amorphous InGaZnO4, Ga atom (neighbours O at 1.83, 1.84 and 1.86 Å; H at 1.59 Å; nearest metal Zn at 2.91 Å; 1.59 Å from the defect) at an O vacancy holding one H (charge -1; as H on metal; the missing O was bonded to 1 In, 1 Ga and 1 Zn; nearest metals Ga at 1.8 Å, Zn at 2.1 Å, In at 2.6 Å, Zn at 2.7 Å and Zn at 3.3 Å)
functional: HSE06 on r2SCAN geometries
remark: such values missed their lab check; a learned potential made the glass; it may ionize in a larger cell; metals trap two of the electrons, and in HSE06 such forms are almost never as stable as charge +1; includes a lasting rearrangement of the glass
quadrupole coupling C_Q of ⁷¹Ga: -12.6 MHz
field-gradient asymmetry η: 0.73